## ScMgPd14 intermetallic [P4/mmm]
r2SCAN meta-GGA results
unscreened Drude ħω_p: 4.51 eV
lowest unscreened intraband plasma energy over electric-field directions: 3.93 eV
energy of the lowest plasmon mode: 7.85 eV
plasmonic figure of merit −ε′/ε″ at 633 nm: 0.48
solar energy absorption of an opaque layer: 32 %
visible light transmittance of a 10 nm film: 24 %

## tin bismuth telluride Sn2BiTe [I41/amd]
r2SCAN+rVV10 results
unscreened Drude ħω_p: 6.02 eV
lowest unscreened intraband plasma energy over electric-field directions: 5.97 eV
energy of the lowest plasmon mode: 14.49 eV
plasmonic figure of merit −ε′/ε″ at 633 nm: 0.94
solar energy absorption of an opaque layer: 22 %
visible light transmittance of a 10 nm film: 13 %

## SnSbAs [P3m1]
r2SCAN+rVV10 results
unscreened Drude ħω_p: 9.90 eV
energy of the lowest plasmon mode: 5.56 eV
plasmonic figure of merit −ε′/ε″ at 633 nm: 2.6
solar energy absorption of an opaque layer: 10 %
visible light transmittance of a 10 nm film: 16 %
spectral width of the indefinite-permittivity range: 0.00 eV

## CHf3N2 [Immm]
r2SCAN meta-GGA results
unscreened Drude ħω_p: 7.19 eV
lowest unscreened intraband plasma energy over electric-field directions: 6.24 eV
energy of the lowest plasmon mode: 18.95 eV
plasmonic figure of merit −ε′/ε″ at 633 nm: 3.3
solar energy absorption of an opaque layer: 26 %
visible light transmittance of a 10 nm film: 72 %